Calculated properties

1. OH-terminated m-HfO₂(001) (7.6 bridging OH nm⁻²), N atom (in C6H18N3Sn; bonded to 2 C and Sn, and to Hf of the surface) of the adsorbed product of the step O-H* + Sn(NMe2)4 → O-Sn(NMe2)3* + HNMe2, 0.95 nm⁻² coverage: r2SCAN ΔSCF on r2SCAN+rVV10 geometries (remark: not checked against measurements; the product may have lower forms) nitrogen 1s binding energy minus that of nitrogen bonded to 2 carbon atoms and one tin atom in gaseous Sn(NMe2)4 -0.16 eV, N 1s core-electron binding-energy shift excluding final-state relaxation, relative to N coordinated by 2 C and Sn in gas-phase Sn(NMe₂)₄ 0.99 eV, final-state (screening) part of the N 1s shift (relative to N bonded to 2 C and Sn in gaseous Sn(NMe2)4) -1.15 eV
2. adsorbate-free Rh (111) facet, N atom (in C2CoNO3; bonded to O and Co) of reacted Co(CO)3(NO) (split into C2CoNO3 (on Rh) and CO (on Rh)), 1.01 nm⁻² coverage: PBEsol ΔSCF on r2SCAN+rVV10 geometries (remark: not checked against measurements; other products may be lower) N 1s core-electron binding energy shift (ΔCEBE) from the N with bonded neighbours O and Co in Co(CO)₃(NO) vapour, once the pre-adsorption work function is added to the surface value -3.06 eV